Calculated properties

| Compound | Symmetry | Case | Theory | Remark | Result |
|---|---|---|---|---|---|
| intermetallic Ag2GaSn | P4/mmm | - | HSE | - | N(E) within ~0.2 eV of EF 0.266 states/eV per atom; average Fermi velocity 13.30 10⁵ m/s |
| Y3InN (yttrium indium nitride) | Pm-3m | - | PBEsol+SOC | - | N(E) within ~0.2 eV of EF 0.379 states/eV per atom |
| intermetallic PdAl | P2_13 | +1.5% [110]/[001] shear strain | r²SCAN | - | N(E) within ~0.2 eV of EF 0.255 states/eV per atom; energy difference ΔE with respect to the unstrained lattice 0.721 meV atom⁻¹; tangential stress 1.083 GPa |
| Mo2CrMn3 | R-3m | - | r²SCAN+rVV10 | - | N(E) within ~0.2 eV of EF 1.362 states/eV per atom |
| HfVW2 | Cmmm | - | DFT-LDA | - | N(E) within ~0.2 eV of EF 0.974 states/eV per atom; average Fermi velocity 4.222 10⁵ m/s |
| HfNi2Cu | I-4m2 | - | HSE12s | - | N(E) within ~0.2 eV of EF 0.204 states/eV per atom; average Fermi velocity 7.931 10⁵ m/s |
| NbAgAu | P63/mmc | - | r²SCAN | - | N(E) within ~0.2 eV of EF 0.256 states/eV per atom |
| intermetallic Hf2VW | Fm-3m | fixed Nb2VW cell | DFT-LDA | - | N(E) within ~0.2 eV of EF 1.753 states/eV per atom; average Fermi velocity 4.120 10⁵ m/s; spin polarization P close to the Fermi level -5.84 %; largest local magnetic moment (spin contribution) 0.554 Bohr magnetons |
| TiNiSi4 (titanium nickel silicide) | P4/mmm | +0.8% (100) biaxial strain | SCAN+rVV10 | - | N(E) within ~0.2 eV of EF 0.348 states/eV per atom; energy difference ΔE with respect to the unstrained lattice 1.995 meV atom⁻¹; mean biaxial stress (tension positive) 2.511 GPa |
| Sc3S2 (scandium sulfide) | R-3m | +2.4% axial strain in the [0001] direction | DFT-LDA | - | N(E) within ~0.2 eV of EF 0.963 states/eV per atom; energy difference ΔE with respect to the unstrained lattice 3.794 meV atom⁻¹; applied uniaxial stress (σ > 0 for tension) 2.872 GPa |
| WC-type ZrTe | - | +0.75% axial strain in the [11-20] direction | WC | - | N(E) within ~0.2 eV of EF 0.171 states/eV per atom; average Fermi velocity 2.550 10⁵ m/s; energy difference ΔE with respect to the unstrained lattice 0.381 meV atom⁻¹; applied uniaxial stress (σ > 0 for tension) 0.653 GPa |
| MoIrSi (molybdenum iridium silicide) | Imma | - | BEEF-vdW | - | N(E) within ~0.2 eV of EF 0.573 states/eV per atom |
| intermetallic PtNi5 | P-6m2 | +1.5% (0001) biaxial strain | GGA-PBEsol | - | N(E) within ~0.2 eV of EF 1.984 states/eV per atom; spin polarization P close to the Fermi level -81.30 %; largest local magnetic moment (spin contribution) 0.741 Bohr magnetons; mean biaxial stress (tension positive) 5.610 GPa |
| MoWGe4 (molybdenum tungsten germanide) | Cmmm | - | HSE | - | N(E) within ~0.2 eV of EF 0.079 states/eV per atom |
| Sc4As3Se | Cmmm | - | vdW-DF-C09 | - | N(E) within ~0.2 eV of EF 0.252 states/eV per atom |
| intermetallic Sc3CuAl2 | P4/mmm | - | r²SCAN-L | - | N(E) within ~0.2 eV of EF 0.618 states/eV per atom |
| Ag2PSe4 | I-42m | - | DFT-LDA | - | N(E) within ~0.2 eV of EF 0.568 states/eV per atom |
| intermetallic ScLaPt2Al2 | P-3m1 | pressure: 12 GPa | r²SCAN+SOC | - | N(E) within ~0.2 eV of EF 0.504 states/eV per atom |
| Si3C | Imm2 | - | GGA-PBEsol | - | N(E) within ~0.2 eV of EF 0.183 states/eV per atom |
| SrCaIr4Ge4 (strontium calcium iridium germanide) | Cmmm | - | HISS | - | N(E) within ~0.2 eV of EF 0.196 states/eV per atom |
| intermetallic LuPd4In | F-43m | fixed LuCu4In cell | HSE | - | N(E) within ~0.2 eV of EF 0.401 states/eV per atom |
| intermetallic La2PdCuAl4 | Amm2 | - | r²SCAN+SOC | - | N(E) within ~0.2 eV of EF 0.389 states/eV per atom |
| intermetallic WNbMo3 | R3m | - | GGA-PBEsol | - | N(E) within ~0.2 eV of EF 0.441 states/eV per atom; Hill-averaged shear modulus GH 122.6 GPa; aggregate Young's modulus Y (VRH) 319.4 GPa; C11 425.1 GPa; C12 184.2 GPa; C13 201.1 GPa |
| SrRuIrSe6 | P312 | - | MGGAC | - | N(E) within ~0.2 eV of EF 0.453 states/eV per atom |
| NiTe | Cmcm | on the lattice of PtTe | GGA-PBEsol | - | N(E) within ~0.2 eV of EF 0.781 states/eV per atom; average Fermi velocity 3.984 10⁵ m/s; ħω_p (directional average) 4.411 eV; direction-averaged ρλ 12.56 10⁻¹⁶ Ω m² |
| intermetallic ZrAuIn | P6_3mc | - | vdW-DF3-opt2 | - | N(E) within ~0.2 eV of EF 0.340 states/eV per atom |
| Ti2Zr4N3 (titanium zirconium nitride) | Cm | fixed Ti2Nb4N3 cell | GGA-PBEsol | - | N(E) within ~0.2 eV of EF 0.794 states/eV per atom |
| MoB (molybdenum boride) | I4_1/amd | +0.8% (100) biaxial strain | HSE | - | N(E) within ~0.2 eV of EF 0.261 states/eV per atom; energy difference ΔE with respect to the unstrained lattice 2.776 meV atom⁻¹; mean biaxial stress (tension positive) 5.465 GPa |
| fluorite-type PtIn2 | - | +3% [110]/[001] shear strain | DFT-LDA | - | N(E) within ~0.2 eV of EF 0.371 states/eV per atom; average Fermi velocity 11.46 10⁵ m/s; energy difference ΔE with respect to the unstrained lattice 1.803 meV atom⁻¹; tangential stress 0.914 GPa |
| V4Mo | R-3m | at 16 GPa | GW (G0W0 from PBEsol) | - | N(E) within ~0.2 eV of EF 1.254 states/eV per atom |
| intermetallic MnCo2Sn3 | Cmmm | +2% (100) biaxial strain | HSE | doubtful: it relaxed to a cell whose proportions differ from the given one's by over 8% | N(E) within ~0.2 eV of EF 0.271 states/eV per atom; spin polarization P close to the Fermi level 27.73 %; largest local magnetic moment (spin contribution) 4.063 Bohr magnetons; energy difference ΔE with respect to the unstrained lattice 6.487 meV atom⁻¹; mean biaxial stress (tension positive) 2.654 GPa |
| intermetallic ScHfZnSn | P4mm | - | DFT-LDA | - | N(E) within ~0.2 eV of EF 1.030 states/eV per atom; average Fermi velocity 2.512 10⁵ m/s |